{"formula": "amorphous SiO2 with 4.1 OH per nm²", "case": "band of the rock of CH3 bonded to Si (mixed with the symmetric Si-O stretch of O bonded to two Si; the highest in wavenumber of 3 such; 2 modes per cell) at the reacting site after the step O-H* + O-SiMe2(NMe2)* → (O)2SiMe2* + HNMe2 (earlier: SiMe2(NMe2)2 binds at O-H and loses NMe2 as HNMe2), 1.5 nm² cell", "xc": "r²SCAN+rVV10", "remark": "such values missed their lab check in r2SCAN+rVV10; one small patch, and a learned potential made the glass; the product may have lower forms", "harmonic wavenumber of the band's lowest mode [cm-1]": 872, "harmonic wavenumber of the band's highest mode [cm-1]": 877}
{"formula": "otherwise H-covered Si(001)-2×1", "case": "band of the Si-H stretch of SiH3 bonded to C (2 modes per cell) at the reacting site after the step Si2H6(g) → SiH3* + SiH3* (at the two atoms of one dimer (bare Si and bare C)), 2.4 nm² cell", "xc": "r²SCAN+rVV10", "remark": "the product may have lower forms", "harmonic wavenumber of the band's lowest mode [cm-1]": 2191, "harmonic wavenumber of the band's highest mode [cm-1]": 2213, "harmonic wavenumber (as seen by a field normal to the surface) [cm-1]": 2212, "harmonic wavenumber (as seen by a field parallel to the surface) [cm-1]": 2191}
{"formula": "pristine Ru(0001)", "case": "band of the antisymmetric deformation of CH3 bonded to N (mixed with the umbrella of CH3 bonded to N; the higher in wavenumber of 2 such; 2 modes per cell) at the reacting site after the step SiMe3* → SiMe2* + Me* (earlier: SiMe3(NMe2) dissociates at its bond to NMe2), A_cell = 1.0 nm²", "xc": "r²SCAN+rVV10", "remark": "such values missed their lab check in r2SCAN+rVV10; the product may have lower forms", "harmonic wavenumber of the band's lowest mode [cm-1]": 1470, "harmonic wavenumber of the band's highest mode [cm-1]": 1490}
{"formula": "bare W(110)", "case": "band of the antisymmetric C-H stretch of CH3 bonded to Si (2 modes per cell) at the reacting site after the step SiMe3(NMe2) → SiMe3* + NMe2*, 1.1 nm² cell", "xc": "r²SCAN+rVV10", "remark": "such values missed their lab check in r2SCAN+rVV10; the product may have lower forms", "harmonic wavenumber of the band's lowest mode [cm-1]": 3082, "harmonic wavenumber of the band's highest mode [cm-1]": 3111}
{"formula": "(2×2)-O/Ir(111), 0.25 ML in fcc hollow sites", "case": "band of the C-H stretch of CH bonded to two C and Ir (the higher in wavenumber of 2 such; 4 modes per cell) at the reacting site after the step RuCp2 → Ru(C5H5)* + C5H5*, A_cell = 1.0 nm²", "xc": "r²SCAN+rVV10", "remark": "such values missed their lab check in r2SCAN+rVV10; the product may have lower forms", "harmonic wavenumber of the band's lowest mode [cm-1]": 3164, "harmonic wavenumber of the band's highest mode [cm-1]": 3194}